Formula, Symmetry, Method, Formation energy [eV/atom]
TaV3N4, "Cmm2, no. 35", PBEsol, -1.34
LaNi4Ga, "Cmmm, no. 65", PET-OMat-S (machine-learned potential), -0.44